Calculated properties

Crystal	Case	Functional	Remark	Result
oxygen vacancy with incorporated nitrogen near the interface of amorphous HfO$_2$ on amorphous SiO$_2$, model 2	0.3 Å into the amorphous HfO2 from interface 1	HSE06	one site in one model; a lower structure may be missing; the passivant doesn't stay bonded at the defect; includes a wider rearrangement of the stack; its depth differs with its charge; not checked against measurements	binding energy (positive if bound) relative to a free N atom (Fermi level at the VBM of amorphous HfO2) 5.37 eV
normal Si–Si bond carrying an added N atom close to the Si(001)/SiO$_2$ interface	0.2 Å into the amorphous SiO2 from interface 2	r2SCAN	one site in one model; not checked against measurements	binding energy (positive if bound) relative to a free N atom (charge 0 before and after) 5.13 eV; binding energy (positive if bound) relative to a free N atom (Fermi level at mid-gap of Si) 5.13 eV; binding energy (positive if bound) relative to a free N atom (Fermi level at the CBM of Si) 5.13 eV
V_O–N complex near the a-La$_2$O$_3$/a-SiO$_2$ interface	1.8 Å into the amorphous La2O3 from interface 1	HISS	one site in one model; the defect moves or rebonds away from this site; a lower structure may be missing; the passivant doesn't stay bonded at the defect; includes a wider rearrangement of the stack; an unsure charge correction; its depth differs with its charge; not checked against measurements	binding energy (positive if bound) relative to a free N atom (Fermi level at mid-gap of amorphous La2O3) 2.50 eV
V_O + N near the interface of o-Hf$_{0.5}$Zr$_{0.5}$O$_2$(100) on amorphous Al$_2$O$_3$	0.0 Å into the amorphous Al2O3 from interface 1	HSE06	one site in one model; a lower structure may be missing; includes a wider rearrangement of the stack; its depth differs with its charge; not checked against measurements	binding energy (positive if bound) relative to a free N atom (Fermi level at the VBM of orthorhombic Hf0.5Zr0.5O2) 6.14 eV